Simulation summary

| formula | space group | case | theory | remark | result |
|---|---|---|---|---|---|
| Sr3Al2As4 | C2/m | - | hybrid DFT (HSE06) | - | formation energy -1.05 eV per atom |
| ScSbO4 | Cmmm, #65 | in the ScBiO4 lattice | DFT (PBEsol) | without LO-TO splitting | highest zone-center phonon frequency 658 cm⁻¹ |
| CsAlC2S5O | P1, #1 | - | hybrid DFT (HSE06) | - | calculated band gap 1.85 eV |
| Cu3PtNi2 | P3m1, #156 | - | PET-OMat-S (machine-learned potential) | - | bulk modulus 176 GPa |